Calculated properties

Q: What does PBE give for Zn4SO3 (P-43m, no. 215)?
A: The lattice constant a is 4.821 angstrom.